DFT results

Crystal	Space group	System	Functional	Remark	Result
Cr3C2 (chrome carbide)	Cmcm	antimony dopant on a chromium site (site 1 of 2), 1 out of 18	AM05	doubtful: it includes the strain energy of another functional's geometry	substitution energy E_sub 6.1 eV
Ta2WSnS8	P1	selenium dopant on a sulfur site (site 4 of 8), 1 out of 16	DFT (LDA)	-	mean density of states in a window of roughly ±0.4 eV centred on EF 0.364 states/eV per atom
Cs2PtF6 (cesium hexafluoroplatinate(IV))	P-3m1	(10-10) facet, film thickness 10.7 Å	DFT (r2SCAN)	-	electron affinity (EA) 2.7 eV
MnCo3Pt7Ni5	Imm2	aluminum dopant on a platinum site (site 4 of 7), 14.3% Al doping	PBEsol+DMFT	-	largest long-lived d-shell local moment in the paramagnetic state 3.248 μ_B; instantaneous d-shell moment (maximum over sites) 3.471 μ_B
IrNiCuAlGa2	I4mm	-	DFT (PBEsol)	-	mean density of states in a window of roughly ±0.4 eV centred on EF 0.301 states/eV per atom; excess enthalpy over a mechanical mixture of P4mm IrNiCuAl3 and P4mm IrNiCuGa3 7.316 meV per atom
Mg4IrCu3	P4/mmm	neutral vacancy on the copper sublattice (site 1 of 3), 32-atom cell, chemical potentials of the pure elements	DFT (PBEsol)	-	formation energy E_f 0.4 eV
HfZr2TiTe8	P2/m	-	MVS	-	mean density of states in a window of roughly ±0.4 eV centred on EF 0.307 states/eV per atom
MgZn2HgSeTe3	Pm	-	HSEsol	-	computed Eg 1.4 eV
Zr4TiZn	Cmmm	neutral vacancy on the zirconium sublattice (site 1 of 2), 36-atom cell, chemical potentials of the pure elements	DFT (PBEsol)	-	formation energy E_f 2.2 eV
Ta5NbCd4	Cmmm	-	DFT (PBEsol)	-	cell volume per atom 19 Å³/atom
Rh6PtGa	C2/m	neutral vacancy on the gallium sublattice, 32-atom cell, chemical potentials of the pure elements	DFT (PBEsol)	-	formation energy E_f 3.1 eV
LaCN2F	Cmcm	(100) surface, 3.8 Å film	DFT (LDA)	-	computed Eg 3.1 eV
Fe3PtNi4	R-3m	-	DFT (r2SCAN)	-	mean density of states in a window of roughly ±0.4 eV centred on EF 0.774 states/eV per atom; spin polarization near the Fermi level -66.44 %; largest single-site spin moment (m_max) 3.059 μ_B
Li5IrO4	C2/m	-	DFT (r2SCAN)	-	mean density of states in a window of roughly ±0.4 eV centred on EF 0.166 states/eV per atom; spin polarization near the Fermi level -94.90 %; largest single-site spin moment (m_max) 1.379 μ_B
CeH2P2O6	-	sheet	HISS	-	electron affinity (EA) 4.2 eV
Hg3Zn3Se2Te4	Pmm2	-	hybrid DFT (HSE06)	-	computed maximum gap around the Fermi energy 0.627 eV; computed occupied-unoccupied gap 0.627 eV
Rh5Pd	P4/mmm	(110) facet, film thickness 3.8 Å	optPBE-vdW	-	mean density of states in a window of roughly ±0.2 eV centred on EF 2.330 states/eV per atom
RhCu4Zn5	P4/mmm	(101) facet, film thickness 5.8 Å	vdW-DF-cx	-	mean density of states in a window of roughly ±0.2 eV centred on EF 0.398 states/eV per atom
Ti4FeZn	P4/mmm	(110) facet, film thickness 8.3 Å	DFT (LDA)	doubtful: it includes the strain energy of another functional's geometry	surface energy 2.5 J/m²
Ni5In2Sn	Cmmm	-	DFT (r2SCAN)	-	cell volume per atom 14 Å³/atom
Pt4NiAg	P4/mmm	(110) facet, film thickness 5.8 Å	hybrid DFT (HSE06)	doubtful: it includes the strain energy of another functional's geometry	surface energy 1.8 J/m²
NiCuAl2	R3m	(11-20) facet, film thickness 5.5 Å	hybrid DFT (HSE06)	-	workfunction 4.4 eV
TaWSe4	Pmma	-	HISS	-	mean density of states in a window of roughly ±0.4 eV centred on EF 0.306 states/eV per atom
Hg2MgBe2Se3Te2	Cm	-	M06-2X	-	computed Eg 3.6 eV